Q: What does HSE06+D3 give for C12H4N2S2 (space group P-1)?
A: The calculated Eg (direct) is 1.322 eV.

Q: What does EAM (force field) give for WCu3Ni4 (space group I4/mmm)?
A: The GH is 51.92 GPa, the Young's modulus (Voigt–Reuss–Hill average) is 139.6 GPa, the C11 is 155.1 GPa, the C12 is 132.4 GPa, the C13 is 152.0 GPa and the C33 is 216.0 GPa.

Task: estimate the AM05 result for La2Y3LuO9 (space group P3m1) (under uniaxial strain of -1.2% in the [0001] direction).
Answer: calculated band gap Eg 4.04 eV

Task: estimate the EAM (force field) result for WMo3 (space group P2/m).
Answer: min. optical phonon freq. at Γ (imag. as negative) 144.5 1/cm

Q: What does DFT (PBEsol) give for AgZn2GaSe4 (space group I-42m)?
A: The directionally averaged hole effective mass (harmonic mean) is 0.203 m_e.

Q: What does PET-OMat-S (machine-learned potential) give for Lu3SnC (space group Pm-3m)?
A: The bulk modulus K is 89 GPa.

Task: estimate the hybrid DFT (HSE06) result for CaTiH4 (space group R-3m) (at the lattice parameters of SrTiH4).
Answer: C33 125.6 GPa, C44 51.55 GPa, ν (Hill average) 0.145, polycrystalline longitudinal elastic wave velocity vl 6.868 km s⁻¹, transverse elastic wave velocity in the polycrystal 4.426 km s⁻¹ and elastic Debye temperature θD 659.6 K

Q: What does DFT (PBEsol) give for MoIr (space group Pnma) (remark: doubtful: two programs disagree under PBEsol)?
A: The index of refraction at 589 nm is 4.634, the extinction coefficient at 589 nm is 3.796 and the extinction coefficient at 193 nm is 2.915.

Q: What does SCAN give for Ca3Ga2O6 (space group I4/mmm)?
A: The V/N is 12.2 Å^3/atom.

Task: estimate the r²SCAN+rVV10 result for SnSe (space group P21/m) (uniaxial [100] strain of -3%, laterally clamped).
Answer: elastic strain energy 2.846 meV per atom and uniaxial stress σ (positive in tension) -1.235 GPa

Task: estimate the LAK result for chalcopyrite MgGeAs2.
Answer: calculated band gap Eg 1.32 eV

Task: estimate the BEEF-vdW result for ZrTa2Fe3 (space group P4/mmm) (spins alternating (100) planes).
Answer: mean density of states in a window of roughly ±0.4 eV centred on EF 0.848 states/eV per atom, largest atomic spin magnetic moment 1.118 μ_B and energy difference E − E(FM start) 8.28 meV per Fe atom

Q: What does GW (G₀W₀@HSE06) give for orthorhombic CaZrO3 (space group Pnma) (at 12 GPa)?
A: The calculated band gap Eg is 6.49 eV.

Task: estimate the DFT (r2SCAN) result for B-Ta2O5 (space group C2/c) (under uniaxial strain of -1.5% in the [100] direction).
Answer: elastic strain energy 2.464 meV per atom and uniaxial stress σ (positive in tension) -4.138 GPa

Task: estimate the MS2 result for Cs2AuH5 (space group I4mm) (under biaxial strain of -1% in the (001) plane).
Answer: electron effective mass 0.78 m_e

Task: estimate the PET-OMAD-S (machine-learned potential) result for Hf4Nb4Mo (space group I4/mmm) (-2.4% uniaxial strain along [100]).
Answer: V/N 18.8 Å^3/atom